Relaxed structures from a DFT study of interstitial Zr at the 30° Shockley partial in Si (Fd-3m)

They can include metastable forms and reference structures, such as a clean host or a free molecule. Learned potentials proposed many of the starting structures, and made any amorphous part.

The defect in the dipole's cell (Si576Zr, charge +2), relaxed in r2SCAN:
577
Lattice="20.5541 -18.8822 0.9265 19.5229 18.8822 -0.7957 0 0 15.3992" pbc="T T T"
Si 11.994 9.038 -0.325
Si 27.568 9.826 -0.265
Si 16.499 5.892 -0.154
Si 25.381 6.671 -0.175
Si 25.364 9.019 -0.184
Si 14.235 9.817 -0.21
Si 14.265 12.19 -0.192
Si 16.549 3.535 -0.088
Si 23.223 3.531 -0.072
Si 23.172 5.883 -0.126
Si 18.726 6.666 -0.125
Si 18.712 9.023 -0.139
Si 20.936 9.803 -0.134
Si 20.951 12.159 -0.104
Si 16.51 12.947 -0.121
Si 23.169 12.948 -0.131
Si 23.206 15.304 -0.063
Si 21.016 2.741 -0.048
Si 16.652 15.313 -0.027
Si 18.871 16.114 -0.017
Si 12.38 -0.409 0.137
Si 18.91 -0.396 0.08
Si 14.551 0.392 0.065
Si 21.115 0.388 0.06
Si 25.743 -2.744 0.244
Si 12.424 -2.777 0.263
Si 10.291 -6.035 0.434
Si 10.288 -3.726 0.435
Si 30.2 -3.478 0.407
Si 30.301 -5.859 0.494
Si 8.052 -6.725 0.555
Si 5.887 -2.771 0.672
Si 32.419 -2.739 0.796
Si 5.958 -0.39 0.847
Si 3.794 0.414 0.94
Zr 34.911 -1.541 1.075
Si 39.602 -0.418 1.067
Si 32.508 -0.323 1.076
Si 37.415 0.378 1.113
Si 4.07 2.769 1.16
Si 6.339 3.535 1.24
Si 6.38 5.9 1.315
Si 33.108 3.598 1.424
Si 33.133 5.942 1.474
Si 8.63 6.655 1.513
Si 28.697 6.718 1.609
Si 28.688 9.056 1.631
Si 10.88 9.852 1.572
Si 9.189 -0.623 1.714
Si 10.951 2.698 1.677
Si 30.893 2.889 1.661
Si 13.136 5.885 1.675
Si 26.503 5.897 1.738
Si 15.357 9.038 1.731
Si 24.257 9.799 1.75
Si 13.174 3.52 1.758
Si 26.543 3.545 1.791
Si 19.843 5.881 1.809
Si 15.366 6.674 1.754
Si 22.06 6.663 1.8
Si 22.042 9.015 1.787
Si 17.592 9.81 1.779
Si 24.261 12.147 1.776
Si 17.623 12.171 1.813
Si 19.853 12.948 1.832
Si 24.474 0.392 1.939
Si 17.677 2.747 1.86
Si 24.345 2.745 1.852
Si 19.894 3.527 1.866
Si 19.912 15.301 1.917
Si 22.132 16.107 1.89
Si 15.594 -0.398 2.038
Si 22.268 -0.4 1.975
Si 28.797 -0.374 1.954
Si 11.248 0.371 2.034
Si 17.799 0.394 2.001
Si 17.963 -16.12 2.097
Si 20.197 -15.327 2.074
Si 20.237 -12.966 2.147
Si 20.172 -3.535 2.109
Si 15.724 -2.752 2.125
Si 22.388 -2.752 2.114
Si 15.82 -12.16 2.2
Si 22.469 -12.181 2.164
Si 15.821 -9.809 2.226
Si 22.482 -9.82 2.193
Si 18.036 -9.026 2.189
Si 24.715 -9.041 2.239
Si 18.012 -6.673 2.176
Si 24.699 -6.679 2.217
Si 13.571 -5.905 2.24
Si 20.229 -5.889 2.166
Si 13.527 -3.551 2.189
Si 26.878 -3.528 2.213
Si 11.388 -9.066 2.346
Si 26.931 -5.89 2.296
Si 9.175 -2.883 2.326
Si 29.1 -2.697 2.308
Si 29.202 -9.843 2.396
Si 11.377 -6.728 2.369
Si 30.814 0.661 2.381
Si 31.45 -6.641 2.455
Si 6.948 -5.955 2.499
Si 6.968 -3.617 2.546
Si 33.706 -5.871 2.634
Si 33.733 -3.492 2.72
Si 7.261 0.369 2.694
Si 36.237 -2.819 2.934
Si 2.731 -0.407 2.861
Si 0.543 0.406 2.92
Si 36.391 -0.414 3.095
Si 34.066 0.33 3.061
Si 7.481 2.709 3.148
Si 34.199 2.725 3.282
Si 32.026 6.713 3.419
Si 9.751 3.437 3.533
Si 9.753 5.829 3.472
Si 29.784 6.033 3.547
Si 11.991 9.036 3.526
Si 29.784 3.726 3.559
Si 11.988 6.654 3.572
Si 14.226 9.826 3.638
Si 27.582 9.812 3.583
Si 14.317 2.739 3.724
Si 27.646 2.773 3.719
Si 16.493 5.889 3.695
Si 23.181 5.882 3.722
Si 18.72 6.666 3.724
Si 25.391 6.675 3.671
Si 18.71 9.024 3.708
Si 25.37 9.024 3.664
Si 20.935 9.804 3.715
Si 14.247 12.202 3.664
Si 20.957 12.16 3.747
Si 23.177 12.95 3.717
Si 21.023 2.743 3.799
Si 16.541 3.53 3.763
Si 23.23 3.529 3.775
Si 16.505 12.914 3.752
Si 23.231 15.307 3.785
Si 18.952 -0.393 3.916
Si 25.51 -0.399 3.918
Si 14.438 0.389 3.945
Si 21.156 0.39 3.896
Si 27.68 0.406 3.858
Si 16.616 15.257 3.949
Si 18.826 16.105 3.862
Si 21.284 -16.11 3.996
Si 16.877 -15.325 4.043
Si 23.526 -15.316 4.018
Si 16.846 -3.538 4.049
Si 19.052 -2.748 4.024
Si 12.226 -0.427 4.043
Si 16.913 -12.962 4.105
Si 23.577 -12.958 4.092
Si 19.135 -12.176 4.08
Si 19.141 -9.817 4.109
Si 21.366 -9.034 4.114
Si 21.344 -6.677 4.099
Si 16.901 -5.891 4.102
Si 23.569 -5.899 4.127
Si 23.513 -3.543 4.062
Si 12.417 -2.773 4.12
Si 25.731 -2.745 4.104
Si 25.82 -12.185 4.157
Si 12.51 -9.836 4.24
Si 25.841 -9.818 4.178
Si 14.713 -9.029 4.16
Si 14.692 -6.679 4.152
Si 28.086 -6.659 4.245
Si 28.082 -9.038 4.294
Si 10.248 -5.915 4.29
Si 30.325 -5.84 4.345
Si 10.229 -3.554 4.298
Si 30.334 -3.455 4.28
Si 8.049 -6.725 4.406
Si 5.931 -2.79 4.514
Si 6.141 -0.429 4.634
Si 32.613 -2.724 4.658
Si 3.936 0.395 4.744
Si 30.908 0.631 4.797
Si 32.967 -0.407 5.014
Si 39.492 -0.408 4.952
Si 4.089 2.759 5
Si 37.312 0.451 5.084
Si 6.351 3.523 5.073
Si 33.133 3.594 5.24
Si 6.386 5.891 5.156
Si 33.143 5.938 5.312
Si 30.922 2.888 5.399
Si 8.632 6.648 5.359
Si 10.872 9.843 5.424
Si 10.923 2.683 5.541
Si 13.126 5.873 5.528
Si 28.691 6.729 5.508
Si 28.687 9.063 5.504
Si 13.158 3.504 5.612
Si 26.534 3.551 5.642
Si 26.496 5.903 5.595
Si 15.358 6.667 5.602
Si 22.061 6.662 5.645
Si 15.353 9.033 5.576
Si 22.041 9.014 5.636
Si 17.594 9.791 5.635
Si 24.256 9.796 5.599
Si 24.257 12.144 5.63
Si 28.958 -0.362 5.719
Si 17.681 2.749 5.706
Si 24.338 2.747 5.71
Si 19.897 3.529 5.712
Si 19.844 5.882 5.655
Si 17.629 12.145 5.672
Si 19.854 12.947 5.679
Si 22.147 16.109 5.731
Si 15.63 -0.398 5.843
Si 17.825 0.396 5.821
Si 24.43 0.394 5.836
Si 19.927 15.304 5.762
Si 20.196 -15.304 5.934
Si 22.236 -0.401 5.854
Si 17.961 -16.073 5.969
Si 20.24 -12.949 6.001
Si 15.824 -12.156 6.045
Si 22.47 -12.167 6.016
Si 22.486 -9.809 6.043
Si 18.037 -9.025 6.04
Si 18.01 -6.672 6.029
Si 20.226 -5.89 6.018
Si 13.534 -3.555 6.037
Si 20.168 -3.536 5.961
Si 15.729 -2.752 5.966
Si 22.382 -2.753 5.967
Si 11.091 0.35 5.984
Si 15.822 -9.806 6.075
Si 24.72 -9.031 6.09
Si 24.71 -6.669 6.066
Si 13.576 -5.907 6.081
Si 26.944 -5.879 6.14
Si 26.907 -3.513 6.058
Si 29.143 -2.692 6.131
Si 29.199 -9.851 6.245
Si 11.389 -9.069 6.17
Si 11.381 -6.732 6.169
Si 31.44 -6.657 6.311
Si 9.15 -2.874 6.304
Si 6.942 -5.959 6.354
Si 6.951 -3.622 6.426
Si 33.686 -5.899 6.515
Si 33.724 -3.535 6.599
Si 7.098 0.396 6.648
Si 35.981 -2.763 6.72
Si 2.785 -0.404 6.651
Si 0.591 0.406 6.718
Si 36.142 -0.402 6.947
Si 9.146 -0.621 6.958
Si 33.944 0.431 7.025
Si 7.452 2.726 7.017
Si 34.159 2.789 7.161
Si 9.745 5.832 7.326
Si 32.03 6.711 7.262
Si 9.735 3.444 7.389
Si 29.837 3.567 7.394
Si 29.824 5.921 7.39
Si 11.983 6.651 7.424
Si 11.99 9.03 7.375
Si 27.568 9.827 7.435
Si 16.497 5.895 7.544
Si 25.38 6.672 7.524
Si 25.365 9.02 7.515
Si 14.23 9.809 7.492
Si 14.259 12.175 7.512
Si 27.823 0.424 7.645
Si 14.33 2.739 7.571
Si 27.651 2.77 7.559
Si 16.548 3.537 7.611
Si 23.221 3.532 7.627
Si 23.171 5.883 7.574
Si 18.726 6.661 7.576
Si 18.713 9.015 7.563
Si 20.935 9.802 7.566
Si 20.951 12.158 7.596
Si 16.502 12.944 7.583
Si 23.168 12.947 7.569
Si 23.21 15.303 7.64
Si 25.616 -0.394 7.733
Si 21.014 2.742 7.651
Si 16.574 15.302 7.677
Si 18.813 16.107 7.687
Si 21.296 -16.11 7.838
Si 12.381 -0.409 7.837
Si 18.908 -0.395 7.778
Si 14.552 0.392 7.764
Si 21.111 0.389 7.759
Si 16.856 -15.298 7.908
Si 23.536 -15.319 7.858
Si 23.583 -12.96 7.935
Si 19.133 -12.167 7.934
Si 21.35 -6.672 7.948
Si 16.836 -3.536 7.9
Si 23.522 -3.535 7.907
Si 19.042 -2.749 7.874
Si 25.746 -2.744 7.944
Si 16.908 -12.944 7.964
Si 25.826 -12.191 8.001
Si 19.145 -9.811 7.961
Si 25.843 -9.822 8.025
Si 14.707 -9.032 8.01
Si 21.369 -9.029 7.965
Si 14.682 -6.682 8.005
Si 16.891 -5.89 7.953
Si 23.577 -5.892 7.975
Si 12.426 -2.777 7.963
Si 12.495 -9.823 8.088
Si 28.081 -9.04 8.142
Si 28.081 -6.66 8.096
Si 10.293 -6.036 8.133
Si 10.29 -3.727 8.134
Si 30.316 -3.446 8.137
Si 30.315 -5.836 8.196
Si 8.053 -6.725 8.254
Si 5.89 -2.772 8.373
Si 32.584 -2.712 8.517
Si 5.958 -0.391 8.544
Si 3.794 0.414 8.634
Si 39.562 -0.409 8.761
Si 37.378 0.408 8.808
Si 4.07 2.768 8.858
Si 6.338 3.533 8.939
Si 32.8 -0.369 8.953
Si 6.378 5.897 9.014
Si 33.108 3.617 9.124
Si 33.131 5.953 9.173
Si 8.627 6.649 9.213
Si 28.695 6.726 9.312
Si 28.688 9.061 9.332
Si 10.872 9.84 9.272
Si 9.19 -0.624 9.413
Si 10.951 2.697 9.376
Si 30.899 2.887 9.353
Si 13.135 5.883 9.375
Si 26.502 5.9 9.437
Si 15.356 9.036 9.433
Si 24.257 9.798 9.45
Si 13.174 3.519 9.458
Si 26.54 3.548 9.488
Si 19.843 5.879 9.51
Si 15.365 6.672 9.456
Si 22.06 6.662 9.5
Si 22.043 9.014 9.487
Si 17.592 9.8 9.481
Si 24.262 12.146 9.475
Si 17.619 12.158 9.502
Si 19.846 12.948 9.528
Si 28.814 -0.373 9.643
Si 24.466 0.394 9.64
Si 17.676 2.747 9.559
Si 24.343 2.747 9.551
Si 19.894 3.526 9.567
Si 19.902 15.304 9.599
Si 22.126 16.107 9.585
Si 15.594 -0.398 9.739
Si 22.263 -0.399 9.675
Si 11.248 0.37 9.734
Si 17.798 0.394 9.701
Si 17.97 -16.106 9.793
Si 20.196 -15.311 9.774
Si 20.242 -12.955 9.846
Si 20.169 -3.533 9.807
Si 15.724 -2.752 9.825
Si 22.384 -2.751 9.809
Si 22.472 -12.174 9.863
Si 15.818 -12.147 9.902
Si 15.82 -9.8 9.927
Si 22.485 -9.815 9.892
Si 18.037 -9.022 9.888
Si 24.717 -9.039 9.938
Si 18.013 -6.67 9.875
Si 24.702 -6.677 9.916
Si 13.572 -5.906 9.94
Si 20.229 -5.888 9.864
Si 13.528 -3.552 9.89
Si 26.886 -3.527 9.909
Si 30.873 0.625 9.944
Si 11.39 -9.069 10.044
Si 26.932 -5.889 9.992
Si 9.179 -2.884 10.026
Si 29.106 -2.699 9.984
Si 29.197 -9.851 10.096
Si 11.379 -6.73 10.068
Si 31.442 -6.661 10.153
Si 6.949 -5.956 10.199
Si 6.973 -3.618 10.245
Si 33.691 -5.908 10.349
Si 33.733 -3.547 10.425
Si 7.261 0.369 10.393
Si 36.001 -2.777 10.516
Si 2.733 -0.406 10.554
Si 0.547 0.406 10.597
Si 36.276 -0.424 10.7
Si 34.122 0.399 10.785
Si 7.481 2.709 10.847
Si 34.196 2.773 10.995
Si 32.026 6.715 11.121
Si 9.751 3.436 11.233
Si 29.784 3.723 11.246
Si 9.753 5.828 11.172
Si 29.784 6.03 11.245
Si 11.991 9.033 11.225
Si 11.988 6.651 11.274
Si 14.227 9.819 11.349
Si 27.583 9.812 11.286
Si 14.317 2.739 11.425
Si 27.646 2.774 11.413
Si 16.494 5.887 11.396
Si 23.182 5.882 11.422
Si 18.721 6.664 11.426
Si 25.391 6.675 11.371
Si 18.711 9.022 11.409
Si 25.371 9.024 11.364
Si 20.936 9.803 11.414
Si 14.245 12.194 11.367
Si 20.957 12.159 11.439
Si 16.5 12.922 11.434
Si 23.178 12.949 11.415
Si 27.684 0.408 11.54
Si 21.023 2.742 11.5
Si 16.542 3.529 11.464
Si 23.23 3.529 11.475
Si 16.586 15.277 11.472
Si 23.234 15.307 11.476
Si 18.814 16.104 11.544
Si 18.951 -0.393 11.617
Si 25.513 -0.396 11.611
Si 14.438 0.388 11.646
Si 21.155 0.39 11.598
Si 21.285 -16.11 11.688
Si 16.878 -15.303 11.734
Si 23.526 -15.316 11.716
Si 16.846 -3.538 11.749
Si 19.052 -2.747 11.723
Si 12.226 -0.427 11.744
Si 23.578 -12.958 11.791
Si 16.918 -12.948 11.806
Si 19.138 -12.167 11.779
Si 19.144 -9.811 11.81
Si 21.367 -9.031 11.813
Si 21.343 -6.675 11.798
Si 16.902 -5.89 11.802
Si 23.568 -5.897 11.824
Si 23.506 -3.542 11.756
Si 12.418 -2.773 11.821
Si 25.721 -2.744 11.789
Si 25.82 -12.185 11.856
Si 12.509 -9.835 11.943
Si 25.84 -9.819 11.877
Si 14.712 -9.028 11.863
Si 14.693 -6.678 11.854
Si 28.081 -6.662 11.943
Si 28.081 -9.04 11.992
Si 10.249 -5.917 11.99
Si 30.319 -5.842 12.036
Si 10.23 -3.555 11.998
Si 30.312 -3.458 11.967
Si 8.05 -6.724 12.107
Si 5.933 -2.79 12.21
Si 32.592 -2.721 12.326
Si 6.141 -0.428 12.333
Si 3.935 0.397 12.439
Si 30.916 0.621 12.396
Si 39.528 -0.413 12.644
Si 37.353 0.43 12.623
Si 32.961 -0.407 12.655
Si 4.09 2.76 12.697
Si 6.353 3.525 12.773
Si 33.125 3.606 12.945
Si 6.388 5.893 12.855
Si 33.14 5.946 13.022
Si 30.924 2.865 13.074
Si 8.635 6.652 13.058
Si 10.879 9.851 13.122
Si 10.923 2.683 13.241
Si 13.126 5.873 13.229
Si 28.694 6.723 13.208
Si 28.689 9.059 13.206
Si 13.159 3.504 13.313
Si 26.535 3.55 13.338
Si 26.497 5.901 13.294
Si 15.36 6.664 13.305
Si 22.062 6.663 13.346
Si 15.357 9.029 13.279
Si 22.041 9.015 13.335
Si 17.593 9.801 13.332
Si 24.256 9.796 13.299
Si 24.257 12.144 13.329
Si 28.978 -0.351 13.39
Si 17.682 2.748 13.406
Si 24.339 2.746 13.409
Si 19.898 3.528 13.413
Si 19.845 5.882 13.356
Si 17.627 12.162 13.355
Si 19.858 12.945 13.373
Si 19.931 15.3 13.438
Si 22.151 16.109 13.419
Si 15.63 -0.399 13.543
Si 17.825 0.395 13.522
Si 24.437 0.393 13.533
Si 17.964 -16.088 13.643
Si 20.197 -15.309 13.627
Si 22.241 -0.401 13.554
Si 20.238 -12.952 13.698
Si 15.825 -12.157 13.747
Si 22.469 -12.17 13.715
Si 22.483 -9.812 13.742
Si 18.037 -9.025 13.74
Si 18.011 -6.672 13.73
Si 20.227 -5.89 13.718
Si 13.534 -3.555 13.739
Si 20.168 -3.536 13.661
Si 26.877 -3.518 13.744
Si 15.73 -2.752 13.667
Si 22.382 -2.754 13.666
Si 11.091 0.351 13.684
Si 15.823 -9.807 13.778
Si 24.717 -9.034 13.789
Si 24.702 -6.673 13.764
Si 13.576 -5.907 13.783
Si 26.935 -5.883 13.834
Si 29.101 -2.688 13.792
Si 29.202 -9.845 13.944
Si 11.388 -9.069 13.872
Si 11.381 -6.732 13.87
Si 31.44 -6.642 14.005
Si 9.149 -2.873 14.003
Si 6.941 -5.958 14.054
Si 6.949 -3.621 14.125
Si 33.693 -5.875 14.221
Si 33.694 -3.482 14.279
Si 36.044 -2.807 14.329
Si 7.096 0.398 14.348
Si 2.794 -0.404 14.351
Si 0.603 0.408 14.411
Si 36.237 -0.34 14.532
Si 9.145 -0.621 14.658
Si 33.867 0.409 14.675
Si 7.452 2.728 14.717
Si 34.152 2.77 14.856
Si 9.748 5.836 15.026
Si 32.028 6.712 14.968
Si 9.736 3.447 15.089
Si 29.84 3.543 15.08
Si 29.828 5.905 15.087
Si 11.986 6.656 15.123
Si 27.843 0.425 15.331
Si 14.33 2.739 15.27
Si 27.65 2.769 15.257
Si 25.63 -0.395 15.43
Si 21.299 -16.109 15.531
Si 16.858 -15.332 15.595
Si 23.539 -15.319 15.557
Si 23.582 -12.961 15.634
Si 19.13 -12.178 15.632
Si 21.349 -6.675 15.648
Si 16.838 -3.536 15.601
Si 23.519 -3.536 15.608
Si 19.044 -2.749 15.575
Si 16.907 -12.966 15.66
Si 25.825 -12.192 15.701
Si 19.142 -9.818 15.661
Si 25.839 -9.825 15.724
Si 14.706 -9.034 15.712
Si 21.367 -9.033 15.665
Si 14.682 -6.683 15.706
Si 16.891 -5.891 15.654
Si 23.575 -5.894 15.675
Si 12.494 -9.822 15.792
Si 28.077 -9.045 15.842
Si 28.063 -6.668 15.792
